Calculated properties

V₂MnS₂Se₂ in C2/m, spin spiral, turn angle 120° by GGA-PBEsol => calculated Eg 0.0 eV